According to DFT-r2SCAN, F11 Mg1 Na1 Zr2 in C2/m has an atomic volume of 14 Å3/atom.
At the DFT-r2SCAN level, Fe2 Si3 Y2 Zn1 in Amm2 shows a bulk modulus B of 110 GPa.
According to DFT-r2SCAN, Ca1 Ni1 Sn1 in P4/nmm has a formation energy per atom of -0.3 eV per atom.
At the DD-r2SCANH with spin-orbit coupling level, scheelite-type CaSeO4 shows a calculated bandgap energy of 7.7 eV.
At the DFT-PBE level, URu3B2 in P6/mmm shows a largest site-resolved magnetic moment of 1.44 μ_B, a saturation magnetisation μ_0M_s of 0.20 T, an absolute value of the spin polarization at EF of 23 % and an energy change from FM to the most stable non-FM ordering of 17 meV per magnetic atom.
According to DFT-r2SCAN, Al1 F6 K1 Li2 in P312 has a total magnetic moment per atom of 0.0 μB per atom.
According to DFT-PBE, As2 Ba1 Be1 Co1 in I-4m2 has a mass density of 5.99 g/cc, a ΔE vs. competing phases of 96 meV/atom, an atomisation energy per atom of 3.85 eV per atom and a Fermi-level density of states of 0.58 per eV per atom.
At the r2SCAN+rVV10 level, Co1 O6 Sn1 Sr2 in R-3 shows a formation energy per atom of -2.2 eV per atom.
At the DFT-r2SCAN level, Br6 Mg1 Rb2 Zn1 in P4/m shows an atomic volume of 30 Å3/atom.
At the DFT-r2SCAN level, Cs1 Cu1 S2 in Cmcm (NSP calculation) shows an atomic volume of 35 Å3/atom.
At the PBE+D3 level, F3 Sb1 in Ama2 shows a mass density of 4.47 g/cc. When F3 Sb1 (Ama2) is measured, the density is 4.38 g/cm³ (288 to 298 K).
At the DFT-HSE06 level, Ag1 H2 K1 O2 in C2/m shows a calculated bandgap energy of 3.5 eV.
According to vdW-DF-cx, Hf1 I6 K2 in I4/m has a total magnetic moment per atom of 0.0 μB per atom.
At the DFT-HSE06 level, Br3 La3 N2 in C2/m shows a calculated smallest direct band-gap energy Eg,dir of 2.79 eV and a mass density of 4.99 g/cc.
According to DFT-r2SCAN, Li11Be2N5 in R3m has a mass density of 1.67 g/cc, a ΔE vs. competing phases of 13 meV/atom and an atomisation energy per atom of 3.34 eV per atom.
At the r2SCAN+rVV10 level, Au1 K1 O2 in C2/m shows a mass density of 6.88 g/cc and an atomisation energy per atom of 3.53 eV per atom. Experimentally, Au1 K1 O2 (Pmmm) has a density of 7.06 g/cm³ (X-ray powder diffraction).